Simulation summary

Formula  Symmetry  Case  Method  Surface energy [J/m^2]
Pb2Sn4S3Se3  P-3m1, #164  (10-10) slab, 3.6 Å film  DFT-r2SCAN  0.35
Zr2Pt2Ga  C2/c, #15  (010) slab, 11.2 Å film  PET-OMat-S (machine-learned potential)  1.54